Q: What does CCSD(T)//ωB97X-D3(BJ) give for the homogeneous gas-phase protolytic reaction between Ga(CH3)3 and HBr producing Ga(CH3)2Br and CH4?
A: The reaction enthalpy at 298 K is -158.0 kJ/mol.

Q: What does r²SCAN-D4//ωB97X-D3(BJ) give for the abstraction reaction CrO2Cl2 + SiCl3 → CrO2Cl + SiCl4 in the gas phase (remark: the same calculation in ωB97M-V missed its lab check on transition metals' reaction enthalpies)?
A: The reaction enthalpy at 298 K is -115.4 kJ/mol.